Crystal & Space group & Theory & Magnetic moment per atom [μB per atom] \\
\hline
Be$_2$VO$_3$F$_3$ & No. 24 & r2SCAN & 0.0 \\